DFT results

DFT (PBEsol) gives Heusler VMn2Al (Fm-3m) (remark: doubtful) an average volume per atom of 11.8 Å³/atom.

DFT (r2SCAN) predicts that RuIn₃ (P4₂/mnm) ([001] axis strained uniaxially by -3%) has a hole eff. mass (directional harmonic avg.) of 0.630 mₑ, an energy difference ΔE with respect to the unstrained lattice of 5.175 meV/atom and a σ_uniaxial (tensile > 0) of -2.351 GPa.

revPBE predicts that TiNbCo₄ (F4̄3m) ((110)-plane biaxial strain: -1.5%) has a calculated electronic band gap of 0.00 eV.

HSE06@PBE gives AlB₂N₃ (Amm2) a calculated direct gap E_g,dir of 4.475 eV.

DFT (r2SCAN) gives NbMoO₄ (C2/m) ((010)-plane biaxial strain: +1.2%) a DOS within ~0.4 eV of E_F of 0.302 states/eV per atom, an energy difference ΔE with respect to the unstrained lattice of 3.591 meV/atom and an average in-plane normal stress (+ tensile, − compressive) of 3.957 GPa.

CHGNet 0.3.0+D3(BJ) (machine-learned potential) predicts that TiGeN₂O (Cc) (+1.5% [001]/[100] shear strain) has an energy difference ΔE with respect to the unstrained lattice of 0.166 meV/atom and a tangential stress of 0.219 GPa.

DFT (PBEsol) gives Mg₂Bi (P6/mmm) an average v_F of 9.372 10⁵ m/s.

HSE06@PBE gives Ag2TaNbO6 (R3) a calculated electronic band gap of 3.96 eV.

DFT (PBEsol) predicts that TiPtSi₂ (Pmn2₁) has a DOS within ~0.2 eV of E_F of 0.352 states/eV per atom.

GLLB-SC gives BaTiTe₂H₂ (Pmm2) (remark: doubtful) an effective mass of electrons of 0.72 mₑ.

HSE06@PBE predicts that WMoO6 (Amm2) (at 4.5 GPa) has a calculated direct gap E_g,dir of 2.944 eV.

DFT (r2SCAN) gives Mg₃SeTe₂ (P3̄m1) (remark: doubtful: it includes the strain energy of another functional's geometry) a formation energy of -1.11 eV/atom.

MACE-MPA-0 (machine-learned potential) predicts that In₂SiGeO₇ (Cm) ([001] axis strained uniaxially by +0.8%) has an energy difference ΔE with respect to the unstrained lattice of 0.326 meV/atom and a σ_uniaxial (tensile > 0) of 1.022 GPa.

SCAN gives In₂AuSb (F4̄3m) (same cell size and shape as Li₂AuSb) a DOS within ~0.2 eV of E_F of 0.423 states/eV per atom and an average v_F of 9.560 10⁵ m/s.

optB88-vdW gives Rh₆PbGe (P6̄m2) (remark: doubtful: it includes the strain energy of another functional's geometry) a formation energy of 0.03 eV/atom.

DFT (PBEsol) predicts that Ni3Cu4 (I4/mmm) has an average volume per atom of 10.9 Å³/atom.